Calculated properties

r2SCAN+rVV10 predicts that the (001) scheelite-type CaZnF4 surface has an electron affinity at the semilocal level of 2.99 eV and an ionization energy (IE) calculated with a semilocal XC functional of 9.03 eV.
r2SCAN+rVV10 predicts that the (0001) surface of HgAl2Se2 (R-3m) (remark: from the mean of two faces 0.3 eV apart) has an electron affinity at the semilocal level of 4.21 eV and an ionization energy (IE) calculated with a semilocal XC functional of 5.73 eV.
r2SCAN+rVV10 gives the (0001) rhombohedral Na2ZrI6 surface (R-3) an electron affinity at the semilocal level of 4.42 eV and an ionization energy (IE) calculated with a semilocal XC functional of 6.38 eV.
r2SCAN+rVV10 gives the (010) orthorhombic MgZnSe2 surface (Pmn21) (remark: about 0.3 eV less on a face of like energy) an electron affinity at the semilocal level of 3.98 eV and an ionization energy (IE) calculated with a semilocal XC functional of 6.46 eV.
r2SCAN+rVV10 predicts that the (100) gamma-germanium telluride surface has an electron affinity at the semilocal level of 4.13 eV and an ionization energy (IE) calculated with a semilocal XC functional of 4.31 eV. Experimentally, GeTe (R3m) has an electron affinity of 4.2 eV (2e+20 carriers per cm³, from Al-Al2O3-GeTe junction, tunnelling).
r2SCAN+rVV10 gives the (100) β-beryllium oxide surface an electron affinity at the semilocal level of -0.51 eV and an ionization energy (IE) calculated with a semilocal XC functional of 7.50 eV. In experiments on BeO (P63mc), the electron affinity is 1.5 eV.
r2SCAN+rVV10 predicts that the (0001) rhombohedral SbSiTe3 surface (R-3) has an electron affinity at the semilocal level of 3.73 eV and an ionization energy (IE) calculated with a semilocal XC functional of 4.27 eV.
r2SCAN+rVV10 predicts that the (101) orthorhombic Ti3GeO8 surface (C222) has an electron affinity at the semilocal level of 4.78 eV and an ionization energy (IE) calculated with a semilocal XC functional of 7.56 eV.
r2SCAN+rVV10 predicts that the (100) monoclinic Cu2HgSnTe2S2 surface (C2) has an electron affinity at the semilocal level of 4.63 eV and an ionization energy (IE) calculated with a semilocal XC functional of 4.75 eV.
r2SCAN+rVV10 predicts that the (110) face of tetragonal silicon diselenide (SiSe2) (I-42d) has an electron affinity at the semilocal level of 4.00 eV and an ionization energy (IE) calculated with a semilocal XC functional of 6.74 eV.
r2SCAN+rVV10 gives the (110) surface of Mg2HgZnSe4 (I-42m) (remark: from the mean of two faces 0.4 eV apart) an electron affinity at the semilocal level of 4.56 eV and an ionization energy (IE) calculated with a semilocal XC functional of 6.18 eV.
r2SCAN+rVV10 gives the (11-1) monoclinic Zn2Si2As3P surface (C2) (remark: about 0.3 eV less on a face of like energy) an electron affinity at the semilocal level of 3.94 eV and an ionization energy (IE) calculated with a semilocal XC functional of 5.30 eV.
r2SCAN+rVV10 predicts that the (001) orthorhombic SrSnO2 surface (Pmmn) has an electron affinity at the semilocal level of 4.17 eV and an ionization energy (IE) calculated with a semilocal XC functional of 5.50 eV.
r2SCAN+rVV10 gives the (01-12) rhombohedral NdCoH6 surface (R-3m) (remark: 4f levels left out) an electron affinity at the semilocal level of 4.19 eV and an ionization energy (IE) calculated with a semilocal XC functional of 6.21 eV.
r2SCAN+rVV10 predicts that the (001) tetragonal Ba2CdGe2O7 surface (P-421m) (remark: about 2.7 eV more on a face of like energy; a learned potential puts a cut that couldn't be used 0.10 J/m² lower) has an electron affinity at the semilocal level of 0.32 eV and an ionization energy (IE) calculated with a semilocal XC functional of 3.75 eV.
r2SCAN+rVV10 gives the (110) cubic Cs3TbF6 surface (Fm-3m) (remark: the crystal distorts in a learned potential; 4f levels left out) an electron affinity at the semilocal level of 0.82 eV and an ionization energy (IE) calculated with a semilocal XC functional of 7.29 eV.